Q: What does EAM (force field) give for Cu4Ag4Al in Cm?
A: The bulk modulus is 118 GPa.

Task: estimate the PET-OMat-S (machine-learned potential) result for BaSrIrGa in Cm.
Answer: bulk modulus 33 GPa

Q: What does DFT-PBEsol give for HfZrTa2Si2 in I4mm?
A: The bulk modulus is 168 GPa.

Q: What does BEEF-vdW give for Ga2Mg5Bi in I4/mmm?
A: The bulk modulus is 39 GPa.

Q: What does DFT (r2SCAN) give for FePt4 in I4/m?
A: The bulk modulus is 246 GPa.

Task: estimate the PET-MAD-S 1.6 (machine-learned potential) result for In2Al8N8SbAs in P-4.
Answer: bulk modulus 150 GPa

Q: What does MACE-MPA-0 (machine-learned potential) give for TiRu5Si4 in P4/mmm?
A: The bulk modulus is 284 GPa.

Task: estimate the hybrid DFT (HSE06) result for Sr2Pt2Al3 in C2/m.
Answer: bulk modulus 72 GPa

Q: What does PET-OMAD-S (machine-learned potential) give for Ca3AuSn3Ge2 in P-62m?
A: The bulk modulus is 55 GPa.

Q: What does DFT (r2SCAN) give for YMnAl3 in Pm-3m?
A: The bulk modulus is 95 GPa.

Q: What does DFT (r2SCAN) give for Zr2Ti4CrN7 in I4/mmm (remark: not the ground state)?
A: The bulk modulus is 255 GPa.

Q: What does HSE03 give for Zr5Zn in P4/mmm?
A: The bulk modulus is 94 GPa.

Q: What does PET-OMAD-S (machine-learned potential) give for Sn4S5 in I4/m?
A: The bulk modulus is 52 GPa.

Task: estimate the PET-MAD-S 1.6 (machine-learned potential) result for Ba4LiCu2AgAs4 in Cm.
Answer: bulk modulus 37 GPa

Q: What does MACE-MPA-0 (machine-learned potential) give for Nb3VGa2C2 in P3m1?
A: The bulk modulus is 167 GPa.

Task: estimate the DFT-PBEsol result for In6As5P in P31m.
Answer: bulk modulus 57 GPa